Computed values

Crystal, Symmetry, Method, ΔEf [eV atom⁻¹]
Co2KO4, Pmmn, r2SCAN+U, -1.3
NaTbSi2O6, P21/c, r2SCAN, -3.2
Ag2Al, P21/m, r2SCAN, 0.0
Ag6Ga2Sr, P4/mmm, r2SCAN, -0.2
CrMn3Ni2O24P6, P1, r2SCAN+U, -2.2
Ag4InY, F-43m, r2SCAN, -0.3
InMo2Ti3, P4/mmm, r2SCAN, -0.2
AlBa2Ge3Mg4, P-4m2, r2SCAN, -0.4